First-principles data

an extra F atom in amorphous Ta2N, in one cell, at the most stable site, with nearby atoms Ta 2.21, Ta 2.32, Ta 2.71, Ta 2.78 Å away, without zero-point energy by PBEsol on rescaled r2SCAN geometries (remark: not checked against measurements; a most stable site has a host atom moved to another place, and a lower one may have been missed; a learned potential made the glass) → solution energy at the most stable site (per atom, from F2 gas) -3.41 eV
an extra O atom in amorphous Ta4N5, in one cell, at the most stable site, with nearby atoms Ta 2.09, Ta 2.10, Ta 2.19 Å away, without zero-point energy by RPBE on rescaled r2SCAN geometries (remark: not checked against measurements; a learned potential made the glass) → solution energy at the most stable site (per atom, from triplet O2 gas) -3.27 eV
an extra O atom in amorphous Ta2N, mean over cells, without zero-point energy by RPBE on rescaled r2SCAN geometries (remark: not checked against measurements; the glass itself settled at a site, which makes this unsure; a most stable site has a host atom moved to another place, and a lower one may have been missed; a learned potential made the glass) → solution energy at the most stable site (per atom, from triplet O2 gas) -3.51 eV
excess oxygen atom in a-Ti35Al15N50, in one cell, at the most stable site, with nearby atoms Al 1.81, Ti 1.96, Ti 2.22, Ti 2.31 Å away, without zero-point energy by DFT (r2SCAN) (remark: not checked against measurements; a learned potential made the glass) → solution energy at the most stable site (per atom, from triplet O2 gas) -5.45 eV
excess oxygen atom in a-Ta75Si25, averaged over supercells, no ZPE correction by PBEsol on rescaled r2SCAN geometries (remark: not checked against measurements; the glass itself settled at a site, which makes this unsure; a learned potential made the glass) → solution energy at the most stable site (per atom, from triplet O2 gas) -4.03 eV
excess carbon atom in a-Ti42Si8N50, one simulated sample, most stable site, local environment of Si at 1.89, 1.91, 1.93 and 1.94 Å, neglecting zero-point motion by DFT (r2SCAN) (remark: not checked against measurements; a site's energy may be too low, if the glass itself settled; a learned potential made the glass) → solution energy at the most stable site (per atom, from diamond) 0.02 eV
an extra O atom in amorphous WN, in one cell, at the most stable site, with nearby atoms W 1.98, W 2.07, W 2.14 Å away, without zero-point energy by RPBE on rescaled r2SCAN geometries (remark: not checked against measurements; the glass itself settled at a site, which makes this unsure; a learned potential made the glass) → solution energy at the most stable site (per atom, from triplet O2 gas) -2.07 eV
an extra B atom in amorphous Ta2N, mean over cells, without zero-point energy by DFT (r2SCAN) (remark: not checked against measurements; a learned potential made the glass) → solution energy at the most stable site (per atom, from α-rhombohedral B) -1.49 eV
an extra O atom in amorphous W2N, in one cell, at the most stable site, with nearby atoms W 2.05, W 2.10, W 2.11, W 2.17 Å away, without zero-point energy by RPBE on rescaled r2SCAN geometries (remark: not checked against measurements; a cell of the glass isn't fully settled; a learned potential made the glass) → solution energy at the most stable site (per atom, from triplet O2 gas) -2.85 eV
an extra H atom in amorphous Ti42Si8N50, in one cell, at the most stable site, with nearby atoms Si 1.50, Ti 2.19, N 2.40 Å away, without zero-point energy by RPBE on rescaled r2SCAN geometries (remark: not checked against measurements; the glass itself settled at a site, which makes this unsure; a learned potential made the glass) → solution energy at the most stable site (per atom, from H2 gas) -0.61 eV
excess carbon atom in a-TaN, averaged over supercells, no ZPE correction by PBEsol on rescaled r2SCAN geometries (remark: not checked against measurements; a most stable site has a host atom moved to another place, and a lower one may have been missed; a learned potential made the glass) → solution energy at the most stable site (per atom, from diamond) -0.41 eV
excess oxygen atom in a-Ta36Si14N50, averaged over supercells, no ZPE correction by RPBE on rescaled r2SCAN geometries (remark: not checked against measurements; the glass itself settled at a site, which makes this unsure; a cell of the glass isn't fully settled; a learned potential made the glass) → solution energy at the most stable site (per atom, from triplet O2 gas) -3.43 eV
excess oxygen atom in a-TiSi, one simulated sample, most stable site, local environment of Ti at 1.92, 1.97, 2.04 and 2.05 Å, neglecting zero-point motion by RPBE on rescaled r2SCAN geometries (remark: not checked against measurements; a most stable site has a host atom moved to another place, and a lower one may have been missed; a learned potential made the glass) → solution energy at the most stable site (per atom, from triplet O2 gas) -3.38 eV
excess carbon atom in a-W2N, in one cell, at the most stable site, with nearby atoms W 2.04, W 2.05, W 2.17, W 2.21, W 2.22, W 2.42 Å away, without zero-point energy by DFT (r2SCAN) (remark: not checked against measurements; a learned potential made the glass) → solution energy at the most stable site (per atom, from diamond) -0.27 eV
excess chlorine atom in a-Ti35Si22N43, averaged over supercells, no ZPE correction by PBEsol on rescaled r2SCAN geometries (remark: not checked against measurements; a most stable site has a host atom moved to another place, and a lower one may have been missed; the glass itself settled at a site, which makes this unsure; a learned potential made the glass) → solution energy at the most stable site (per atom, from Cl2 gas) -1.52 eV
an extra F atom in amorphous MoN, in one cell, at the most stable site, with nearby atoms Mo 2.08, Mo 2.22, Mo 2.40 Å away, without zero-point energy by DFT (r2SCAN) (remark: not checked against measurements; a most stable site has a host atom moved to another place, and a lower one may have been missed; a learned potential made the glass) → solution energy at the most stable site (per atom, from F2 gas) -3.56 eV
excess hydrogen atom in a-Pd78Cu6Si16, one simulated sample, most stable site, local environment of Pd at 1.81, 1.83, 1.86 and 2.23 Å, neglecting zero-point motion by DFT (r2SCAN) (remark: this method missed its lab check on diffusion barriers; a lowest site has an imaginary mode, so a lower one may exist; a learned potential made the glass) → solution energy at the most stable site (per atom, from H2 gas) -0.12 eV
excess hydrogen atom in a-Ti35Si22N43, one simulation cell, energetically preferred site, three Ti atoms at 1.84, 1.84 and 1.93 Å, ZPE neglected by RPBE on rescaled r2SCAN geometries (remark: not checked against measurements; a learned potential made the glass) → solution energy at the most stable site (per atom, from H2 gas) -0.06 eV
excess hydrogen atom in a-Ta36Si14N50, in one cell, at the most stable site, with nearby atoms Si 1.63, Ta 1.89, N 2.46 Å away, without zero-point energy by PBEsol on rescaled r2SCAN geometries (remark: not checked against measurements; a cell of the glass isn't fully settled; a learned potential made the glass) → solution energy at the most stable site (per atom, from H2 gas) -0.29 eV
excess fluorine atom in a-TiSi, one simulated sample, most stable site, local environment of Ti at 2.05, 2.15, 2.16 and 2.24 Å, neglecting zero-point motion by DFT (r2SCAN) (remark: not checked against measurements; a learned potential made the glass) → solution energy at the most stable site (per atom, from F2 gas) -3.38 eV
an extra H atom in amorphous W2N, in one cell, at the most stable site, with nearby atoms N 1.02, N 2.17, N 2.42 Å away, without zero-point energy by RPBE on rescaled r2SCAN geometries (remark: not checked against measurements; the glass itself settled at a site, which makes this unsure; a learned potential made the glass) → solution energy at the most stable site (per atom, from H2 gas) -0.32 eV
an extra C atom in amorphous Ta4N5, in one cell, at the most stable site, with nearby atoms Ta 2.08, Ta 2.13, Ta 2.13, Ta 2.19, Ta 2.32 Å away, without zero-point energy by DFT (r2SCAN) (remark: not checked against measurements; a learned potential made the glass) → solution energy at the most stable site (per atom, from diamond) 0.18 eV
excess hydrogen atom in a-Ru50Ta50, one simulated sample, most stable site, local environment of Ta at 1.95, 1.98, 1.99 and 2.03 Å, neglecting zero-point motion by RPBE on rescaled r2SCAN geometries (remark: the same calculation in r2SCAN missed its lab check on diffusion barriers; a learned potential made the glass) → solution energy at the most stable site (per atom, from H2 gas) -0.06 eV
an extra F atom in amorphous Ta4N5, in one cell, at the most stable site, with nearby atoms Ta 2.08, Ta 2.27, Ta 2.30 Å away, without zero-point energy by RPBE on rescaled r2SCAN geometries (remark: not checked against measurements; a most stable site has a host atom moved to another place, and a lower one may have been missed; a learned potential made the glass) → solution energy at the most stable site (per atom, from F2 gas) -3.43 eV
excess nitrogen atom in a-Ti37Al27C36, in one cell, at the most stable site, with nearby atoms Al 1.93, Ti 2.08, Ti 2.10, Ti 2.17, Ti 2.24, Ti 2.25 Å away, without zero-point energy by PBEsol on rescaled r2SCAN geometries (remark: not checked against measurements; a learned potential made the glass) → solution energy at the most stable site (per atom, from N2 gas) -2.46 eV
an extra F atom in amorphous WN, in one cell, at the most stable site, with nearby atoms W 2.05, W 2.10, N 2.38 Å away, without zero-point energy by RPBE on rescaled r2SCAN geometries (remark: not checked against measurements; a cell of the glass isn't fully settled; a learned potential made the glass) → solution energy at the most stable site (per atom, from F2 gas) -2.15 eV
an extra C atom in amorphous TiSi, in one cell, at the most stable site, with nearby atoms Si 1.88, Ti 2.04, Ti 2.12, Ti 2.14, Ti 2.20, Ti 2.35 Å away, without zero-point energy by PBEsol on rescaled r2SCAN geometries (remark: not checked against measurements; a learned potential made the glass) → solution energy at the most stable site (per atom, from diamond) -0.55 eV
excess chlorine atom in a-Ti37Al27C36, averaged over supercells, no ZPE correction by DFT (r2SCAN) (remark: not checked against measurements; a site's energy may be too low, if the glass itself settled; a most stable site has a host atom moved to another place, and a lower one may have been missed; a learned potential made the glass) → solution energy at the most stable site (per atom, from Cl2 gas) -0.69 eV
excess chlorine atom in a-Ta36Si14N50, in one cell, at the most stable site, with nearby atoms Ta 2.49, Si 2.63, N 2.67, N 2.73, N 2.74, N 2.78, Ta 2.79, N 2.83, N 2.84, Ta 2.84 Å away, without zero-point energy by RPBE on rescaled r2SCAN geometries (remark: not checked against measurements; the glass itself settled at a site, which makes this unsure; a learned potential made the glass) → solution energy at the most stable site (per atom, from Cl2 gas) 0.35 eV
excess oxygen atom in a-Ru72B28, averaged over supercells, no ZPE correction by DFT (r2SCAN) (remark: not checked against measurements; a learned potential made the glass) → solution energy at the most stable site (per atom, from triplet O2 gas) -0.65 eV
an extra C atom in amorphous Ta2N, in one cell, at the most stable site, with nearby atoms Ta 2.12, Ta 2.16, Ta 2.18, Ta 2.20, Ta 2.27, Ta 2.42 Å away, without zero-point energy by DFT (r2SCAN) (remark: not checked against measurements; a learned potential made the glass) → solution energy at the most stable site (per atom, from diamond) -1.08 eV
an extra N atom in amorphous W2N, in one cell, at the most stable site, with nearby atoms W 2.10, W 2.12, W 2.12, W 2.16, W 2.21, W 2.22 Å away, without zero-point energy by DFT (r2SCAN) (remark: not checked against measurements; a learned potential made the glass) → solution energy at the most stable site (per atom, from N2 gas) -1.46 eV